CsRa2BiO5 (Immm, no. 71); DFT-r2SCAN; nearest neighbours (Bi–O): 2.12 Å; nearest neighbours (Ra–O): 2.70 Å; nearest neighbours (Cs–O): 3.34 Å
Ba6Pd2O (P21/c); DFT-r2SCAN; nearest neighbours (Ba–O): 2.68 Å; nearest neighbours (Ba–Pd): 3.16 Å
ZrRh4Ga3 (R-3m, no. 166); DFT-r2SCAN; nearest neighbours (Rh–Ga): 2.50 Å; nearest neighbours (Zr–Rh): 2.72 Å
WMo3Te2Se2S4 (P3m1); r²SCAN+rVV10; nearest neighbours (Mo–S): 2.43 Å; nearest neighbours (W–S): 2.43 Å; nearest neighbours (Mo–Se): 2.52 Å; nearest neighbours (Mo–Te): 2.68 Å
C11H11NO3S (P-1, no. 2); r²SCAN+rVV10; nearest neighbours (H–O): 1.02 Å; nearest neighbours (C–H): 1.08 Å; nearest neighbours (C–O): 1.22 Å; nearest neighbours (C–N): 1.37 Å; nearest neighbours (C–C): 1.39 Å; nearest neighbours (C–S): 1.74 Å
In3IBr2 (I4/mmm, no. 139); r²SCAN+rVV10; nearest neighbours (In–Br): 3.27 Å; nearest neighbours (In–I): 3.34 Å
Sc3InO (Cmcm, no. 63); DFT-r2SCAN; nearest neighbours (Sc–O): 2.06 Å; nearest neighbours (Sc–In): 3.01 Å
K4Au2BiSb (Amm2, no. 38); r²SCAN+rVV10; nearest neighbours (Au–Sb): 2.66 Å; nearest neighbours (Au–Bi): 2.74 Å; nearest neighbours (K–Au): 3.50 Å; nearest neighbours (K–Sb): 3.53 Å
Ta3V7Si6 (P-62m, no. 189); DFT-r2SCAN; nearest neighbours (V–V): 2.42 Å; nearest neighbours (V–Si): 2.52 Å; nearest neighbours (Ta–Si): 2.57 Å
Na6I5Br (C2/m, no. 12); r²SCAN+rVV10; nearest neighbours (Na–Br): 3.04 Å; nearest neighbours (Na–I): 3.15 Å
KGdNiO3 (Cmcm, no. 63); r²SCAN+U; nearest neighbours (Ni–O): 1.91 Å; nearest neighbours (Gd–O): 2.30 Å; nearest neighbours (K–O): 2.84 Å
TlAlSiO4 (Pnma); DFT-r2SCAN; nearest neighbours (Si–O): 1.59 Å; nearest neighbours (Al–O): 1.71 Å; nearest neighbours (Tl–O): 2.81 Å
Y4Pd12P (Im-3m, no. 229); DFT-r2SCAN; nearest neighbours (Pd–P): 2.30 Å; nearest neighbours (Pd–Pd): 2.81 Å; nearest neighbours (Y–Pd): 2.95 Å
Ca2ZnAl (P4/mmm); DFT-r2SCAN; nearest neighbours (Ca–Zn): 3.15 Å; nearest neighbours (Ca–Al): 3.24 Å
FrTe3Se (P-1, no. 2); r²SCAN+rVV10; nearest neighbours (Te–Se): 2.61 Å; nearest neighbours (Te–Te): 2.78 Å; nearest neighbours (Fr–Se): 3.68 Å
Gd3Lu13O24 (C2, no. 5); DFT-r2SCAN; nearest neighbours (Lu–O): 2.19 Å; nearest neighbours (Gd–O): 2.25 Å